First-principles data

With r2SCAN, we obtain for H diffusion along the Σ5 (001) twist GB in fcc Ir (remark: this method missed its lab check) an Arrhenius activation energy for diffusion along [310], including any point-defect formation term of 0.48 eV, an Arrhenius activation energy for diffusion along [-130], including any point-defect formation term of 0.48 eV, an activation energy in the easiest direction minus the bulk value of 0.17 eV and a lowest grain-boundary diffusion activation energy relative to bulk, including the segregation energy of -0.56 eV.
With PBEsol, we obtain for bulk diffusion of F in fcc Cu (remark: the same calculation in r2SCAN missed its lab check) an overall diffusion activation energy (migration plus any defect formation) of 1.21 eV.
Calculations on intergranular diffusion of P along the Σ5 (210)[001] symmetrical tilt boundary in fcc Rh with PBEsol (remark: the same calculation in r2SCAN missed its lab check) yield an Arrhenius activation energy for diffusion along [001], including any point-defect formation term of 1.52 eV, an Arrhenius activation energy for diffusion along [1-20], including any point-defect formation term of 1.95 eV, an activation energy in the easiest direction minus the bulk value of -0.99 eV and a lowest grain-boundary diffusion activation energy relative to bulk, including the segregation energy of -2.87 eV.
Calculations on N diffusion along the (21-31) twin boundary in hcp Ru with r2SCAN (remark: this method missed its lab check) yield an Arrhenius activation energy for diffusion along [-12-1-3], including any point-defect formation term of 0.56 eV, an activation energy including any defect formation (in the plane, perpendicular to [-12-1-3]) of 1.31 eV, an activation energy in the easiest direction minus the bulk value of -0.44 eV and a lowest grain-boundary diffusion activation energy relative to bulk, including the segregation energy of -2.14 eV.
With RPBE, we obtain for O diffusion along the coincidence interface of Ru(0001) with N-terminated TiN(111) (matched at 16:13 surface cells, rotated by 13.9°, TiN strained by 0.3% and 0.3%) (remark: the same calculation in r2SCAN missed its lab check; an idealized interface; some host atoms leave their sites in the lowest form) an Arrhenius activation energy for diffusion along [2-1-10], including any point-defect formation term of 2.83 eV, an Arrhenius activation energy for diffusion along [01-10], including any point-defect formation term of 2.83 eV, an activation energy in the easiest direction minus the bulk value of 1.84 eV and a lowest grain-boundary diffusion activation energy relative to bulk, including the segregation energy of -0.19 eV.
Calculations on Zr diffusing along a symmetric Σ5 (310)[001] tilt boundary in BCC molybdenum with RPBE (remark: the same calculation in r2SCAN missed its lab check) yield an Arrhenius activation energy for diffusion along [1-30], including any point-defect formation term of 3.45 eV.
With PBEsol, we obtain for S diffusion along the coincidence interface of Cu(111) with Si-terminated 3C-SiC(111) (matched at 13:9 surface cells, rotated by 13.9°, SiC strained by -1.4% and -1.4%) (remark: the same calculation in r2SCAN missed its lab check; an idealized interface) an Arrhenius activation energy for diffusion along [-101], including any point-defect formation term of 2.29 eV and an Arrhenius activation energy for diffusion along [1-21], including any point-defect formation term of 2.29 eV.